DFT results

SrRu2O6(10-12) surface (space group P-31m) | DFT-r2SCAN | surface energy: 0.94 J/m2
NbMoO4 (space group I41md) | r2SCAN+U, with HSE06's ε∞ | highest vibration at Γ, with the longitudinal shift: 786 cm⁻¹
hexagonal Mn5Si3(0001) surface | DFT-r2SCAN | surface energy: 1.74 J/m2
Hf2ON2(10-10) surface (space group P-3c1) | DFT-r2SCAN | surface energy: 2.00 J/m2
Li3TaMo2Os2Ir4 (space group P-3m1) | r2SCAN+rVV10 | density: 15.48 g/cm³ | energy above competing phases: 72 meV/atom | cohesive energy: 6.34 eV/atom | states at Fermi level: 0.152 per eV per atom
YAlGe(11-20) surface (space group P63/mmc) | DFT-r2SCAN | work function: 4.09 eV
t-zirconia | G0W0 from r2SCAN, with spin-orbit coupling where it matters, averaged at 300 K, over all directions | mean hole mass by G0W0: 1.83 mₑ
Hf3NbN4 (space group Cmmm) | DFT-r2SCAN | magnetic moment: 0.00 μB/atom
AlCrP2O2N4 (space group P21/m), temperature: 300, grain: 20 | DFT-r2SCAN | share of the heat-carrying phonons' scattering that is by four-phonon collisions at 300 K by the Boltzmann equation in r2SCAN: 3.8 % | free path beyond which half of the heat is carried at 300 K by the Boltzmann equation in r2SCAN: 155.9 nm
MnTiO4 (space group Cmmm) | r2SCAN+U | shear modulus: 124 GPa | Young's modulus: 318 GPa
Tl2MgNiAl10F36 (space group P-1) | DFT-r2SCAN | volume: 12.2 Å³/atom
ScTi2W2MoC6 (space group R3m) | DFT-r2SCAN | bulk modulus: 304 GPa
CaPtO3 (space group Cmcm), temperature: 300 | DFT-r2SCAN | lattice thermal conductivity in its best direction at 300 K by the Boltzmann equation in r2SCAN: 45.82 W/(m K) | mean lattice thermal conductivity with one isotope of each element at 300 K by the Boltzmann equation in r2SCAN: 26.88 W/(m K) | share of the heat-carrying phonons' scattering that is by four-phonon collisions at 300 K by the Boltzmann equation in r2SCAN: 4.7 % | free path beyond which half of the heat is carried at 300 K by the Boltzmann equation in r2SCAN: 47.3 nm | lattice thermal conductivity along a at 300 K by the Boltzmann equation in r2SCAN: 45.82 W/(m K) | lattice thermal conductivity along b at 300 K by the Boltzmann equation in r2SCAN: 12.13 W/(m K)
BaReOs3Si4 (space group Cm) | DFT-r2SCAN | shear modulus: 75 GPa | Young's modulus: 200 GPa
Mg3Al13O2 (space group P-3m1) | DFT-r2SCAN | bulk modulus: 93 GPa
Ca2AuP (space group Fm-3m), temperature: 300 | Boltzmann equation in PET-MAD, on a structure that the potential relaxed and DFT didn't | share of the lattice thermal conductivity that is tunnelling between modes at 300 K by the Boltzmann equation in a learned potential: 20.01 % | share of the heat-carrying phonons' scattering that is by four-phonon collisions at 300 K by the Boltzmann equation in a learned potential: 18.8 % | free path beyond which half of the heat is carried at 300 K by the Boltzmann equation in a learned potential: 1.7 nm | lattice thermal conductivity along a at 300 K by the Boltzmann equation in a learned potential: 1.12 W/(m K) | lattice thermal conductivity along b at 300 K by the Boltzmann equation in a learned potential: 1.12 W/(m K) | lattice thermal conductivity along c at 300 K by the Boltzmann equation in a learned potential: 1.12 W/(m K)